DFT results

r2SCAN+rVV10 gives the Mo(110)/w-Al0.67Sc0.33N(0001)/Mo(110) capacitor in short circuit (8 cation planes thick, ordered alloy with zigzag chains of the rarer cation, bcc Mo strained to fit the film, abrupt single-domain model, with Hf in place of all the outermost cations at its top interface, polarized toward the top interface, at the interface that the polarization points away from) (remark: not checked against measurements) an areal density of contacts from the film's Sc to the electrode's Mo of 15.7 per nm², a shortest length of contacts from the film's Sc to the electrode's Mo of 2.74 Å and a mean length of contacts from the film's Sc to the electrode's Mo of 3.28 Å.